Simulation summary

compound & space group & functional & volume [Å³/atom] \\
\hline
GaMnSi & I4/mmm, no. 139 & HSE & 13.1 \\